Simulation summary

[DFT-PBE] HfSnO4 (#88) (remark: doubtful: the cell and its end members may not have kept one structure): energy of mixing ΔE_mix (reference states: HfO2 and SnO2, both in space group P42/nmc) = -23.68 meV atom⁻¹